Computed values

| crystal | system | method | remark | IAO partial charge on O in the ground state [e] |
|---|---|---|---|---|
| amorphous HfO2 on monolayer MoS2 | O atom (bonded to 3 Hf at 2.03 to 2.10 Å; 6.3 Å into the amorphous HfO2 from the interface) in a stack | HSE06 on HSE06+D3(BJ) geometries | one small model of the interface | -0.76 |